Simulation summary

Crystal & Space group & Functional & Highest polar LO phonon frequency [cm⁻¹] \\
\hline
AuAlCr4S8 & F-43m & r²SCAN and HSE06 & 428 \\